Relaxed structures from a DFT study of the aqueous cleavage of the Ga-P bond of Ga(OH)2(H2O)-PH2 (a cluster model of GaP) by HCl; 3 further explicit waters, its parts already together

They can include metastable forms and fragments. Learned potentials proposed many of the starting structures.

The products' complex (1 Cl, 1 Ga, 13 H, 6 O and 1 P atoms, singlet), relaxed in B3LYP-D4 in a continuum of water:
22
pbc="F F F"
O 0.537 -1.435 -0.595
Ga -1.24 -0.968 -0.61
O -1.992 -1.682 1.044
O -1.472 0.849 -0.458
P 0.956 1.646 -2.793
Cl -2.406 -1.935 -2.217
O -0.922 -0.613 3.077
O 0.101 1.459 1.732
O 2.307 0.187 0.625
H 0.695 -2.386 -0.69
H -2.958 -1.611 1.13
H -1.01 1.306 -1.184
H -0.502 1.345 0.956
H 2.207 1.735 -2.129
H 1.267 0.454 -3.496
H 1.307 2.521 -3.853
H -0.201 -1.159 3.426
H -0.482 0.185 2.66
H -1.571 -1.278 1.906
H 0.96 1.106 1.398
H 2.713 0.719 -0.076
H 1.706 -0.445 0.148
